Computed values

PBEsol on r²SCAN+rVV10 geometries gives a free-standing (101) film of 8 cation layers cut from non-polar orthorhombic (Pbcn) HfO2 (indexed on a 4.9 × 5.7 × 5.2 Å cell, with 3 H2O taken up on each face per 41 Å² cell) (remark: not checked against measurements) a ΔE vs. bulk m-phase (P21/c) and free H2O at 0 K of 79.7 meV per cation and an energy of the parent bulk crystal relative to the bulk monoclinic (P21/c) phase of 133.1 meV per cation.
B2GP-PLYP-D3(BJ)//ωB97X-D3(BJ) predicts that the dissociative attachment of a free electron to SeOCl2 (gas phase, products SeOCl⁻ and Cl) (remark: not checked against measurements; a ground state's spin is unsure) has a 0 K thermochemical threshold energy of -0.02 eV.
PBE0-D3(BJ)//ωB97X-D3(BJ) gives the dissociative attachment of a free electron to MoF5(NCO) (gas phase, products MoF4(NCO)⁻ and F) (remark: not checked against measurements) a 0 K thermochemical threshold energy of 0.02 eV.
r²SCAN+rVV10 gives SnCl4 adsorbed on bare CoSi2(111), ending in a Si-Co-Si trilayer (coverage 0.91 per nm², intact) (remark: partly dissociated, with a bond stretched by over 18%; at best metastable, as a reacted form is lower in r2SCAN+rVV10) a q_ads (Bader, net) of -1.09 e and a change in surface work function due to the adsorbate of 0.22 eV.
r2SCAN meta-GGA gives AlAuSc (space group P-62c, No. 190) (r2SCAN lattice parameters and atomic positions) a ballistic-limit conductance per cross-sectional area, current crossing the (0001) plane of 0.372 ×10¹⁵ S/m², a ballistic-limit conductance per cross-sectional area, current crossing the (10-10) plane of 0.192 ×10¹⁵ S/m², a ballistic-limit conductance per cross-sectional area, current crossing the (11-20) plane of 0.186 ×10¹⁵ S/m² and a ballistic-limit conductance per cross-sectional area, current crossing the (10-11) plane of 0.316 ×10¹⁵ S/m².
optB86b-vdW on r²SCAN geometries predicts that Al interstitial migration in Ta5N6 (space group P6_3/mcm, No. 193) (remark: not checked against measurements; a lower path may be missing) has an activation energy for migration within the (001) plane of 3.57 eV, an upper bound on the migration barrier for three-dimensional diffusion of 9.62 eV and a transition-state solution energy of Al, highest saddle, vs. elemental bulk Al of 4.13 eV.
r²SCAN with a full core hole gives an O atom (of a hydroxyl; neighbours Zn at 2.12 Å (which has 4 O), In at 2.17 Å (5 O), In at 2.21 Å (6 O); H at 0.986 Å; 0.99 Å from the defect) at interstitial H (charge +1; as a hydroxyl; nearest metals In at 2.5 Å, Zn at 2.6 Å, In at 2.6 Å, Zn at 2.7 Å and Ga at 2.9 Å) in low-density non-crystalline InGaZnO4 (mass density 5.53 g/cm³) (remark: such values missed their lab check; a learned potential made the glass; includes a lasting rearrangement of the glass) an O K-edge XANES onset shift (same atom, with defect minus without) of 1.61 eV and an O K-edge XAS centroid shift vs. the same atom in the defect-free structure of 1.03 eV.
B2GP-PLYP-D3(BJ)//ωB97X-D3(BJ) predicts that gaseous CF3CF2CH3 (name: 1,1,1,2,2-pentafluoropropane) has a vertical IE of 12.91 eV and an adiabatic ionisation energy of 11.48 eV.
HSE06 ΔSCF on r²SCAN+rVV10 geometries predicts that an O atom (bonded to H and O, and to Si of the surface; donating an H bond to O) of intact adsorbed H2O2 on amorphous SiO2 after drying, with 1.4 free OH/nm² and exposed, strained Si centers (θ = 0.69 nm⁻²) (remark: not checked against measurements; one small patch, and a learned potential made the glass; the surface is metastable, as it has a lower form; less sure, as electrons probably drifted into a level that the hole pulls down) has an O 1s CLS vs. gaseous H2O2 (O site bonded to H and O) of 0.84 eV.
PBE0-D3(BJ) gives the gas-phase reaction AlCl2(dmae) → AlCl2 + dmae (dmae: 2-dimethylaminoethoxo) a length of the Al-O bond to the dissociating ligand before dissociation of 1.726 Å, a length of the Al-N bond to the dissociating ligand before dissociation of 2.017 Å, a summed Wiberg-Mayer bond order to the departing ligand of 1.04, a Σq_Bader over the atoms of the leaving ligand, reactant state of -0.81 e and a vertical electronic dissociation energy (unrelaxed fragments) of 619 kJ mol⁻¹.
HSE06 hybrid DFT predicts that substitutional Ir in diamond cubic silicon (charge 0, spin 1/2, about C3v symmetry, nucleus: Si with 4 Si at 2.35 to 2.36 Å, 6.01 Å from the atom with the most spin, mean of 3 alike) (remark: the isotropic part lacks core polarization) has an isotropic HFCC of ²⁹Si of -15.8 MHz and an anisotropic ²⁹Si hyperfine constant b (A∥ = a + 2b) of -2.17 MHz.
rev-vdW-DF2 gives the band of the antisymmetric deformation of CH3 bonded to Si (2 modes per cell) at the reacting site after the step N-H* + SiMe2(NMe2)2 → N-SiMe(NMe2)2* + CH4 on β-Si3N4(0001) (NH2: 6.0 nm⁻², NH: 6.0 nm⁻²) (simulation cell of 1.5 nm²) (remark: such values missed their lab check in r2SCAN+rVV10; the product may have lower forms) a mean harmonic wavenumber weighted by IR intensity of 1414 cm-1.